DFT results

## orthorhombic O5 Ta2(010) surface (Pmmn), 6.5 Å film
PBEsol results
surface energy: 0.78 J/m²

## tetragonal Co1 Fe2 Pd1(110) surface (P4/mmm), 7.8 Å film
EAM (force field) results
surface energy: 1.74 J/m²

## metacinnabar (HgS), (110) surface plane, 8.3 Å film
PBEsol results
surface energy: 0.24 J/m²

## NbSiAs (P4/nmm), (100) surface, 6.9 Å film
r2SCAN+D3(BJ)-ATM results
surface energy: 2.24 J/m²

## orthorhombic Hf1 N3 Zr2(001) surface (Immm), 9.6 Å film
PET-OMat-S (machine-learned potential) results
surface energy: 2.13 J/m²

## Ni (Fm-3m), (001) surface, 5.3 Å film
PBEsol results
remark: doubtful: it includes the strain energy of another functional's geometry
surface energy: 2.64 J/m²
experiment: Ni (Fm-3m): mean surface energy = 2.28 J/m² (crystal-vapor)

## monoclinic HfO2 (P21/c), (010) surface, 10.4 Å film
PET-OMat-S (machine-learned potential) results
surface energy: 2.44 J/m²

## PbZrS3 (Pnma), (010) surface, 3.7 Å film
PBEsol results
remark: doubtful: it includes the strain energy of another functional's geometry
surface energy: 0.45 J/m²